DFT results

Compound  Space group  System  Theory  Remark  Result
Y$_{2}$NiCuC  #123  -  GGA-PBEsol  -  electronic DOS in a window of about ±0.4 eV centered on the Fermi energy 0.640 states/eV per atom
Zr$_{2}$VFe$_{3}$  #166  Na incorporated on the Zr sublattice ($\mathrm{Na_{Zr}}$), substitution level 1/8  GGA-PBEsol  doubtful  electronic DOS in a window of about ±0.4 eV centered on the Fermi energy 0.961 states/eV per atom; spin polarization near the Fermi level -20.25 %; total magnetic moment per cell 8.983 μ_B; maximum local spin moment 1.252 μ_B
Mg3Sc9O2  P-3m1  -  r²SCAN+SOC  -  electronic DOS in a window of about ±0.4 eV centered on the Fermi energy 0.891 states/eV per atom
VMnGaC  #164  -  HSE06 hybrid DFT  -  electronic DOS in a window of about ±0.4 eV centered on the Fermi energy 0.332 states/eV per atom; spin polarization near the Fermi level -12.85 %; maximum local spin moment 2.790 μ_B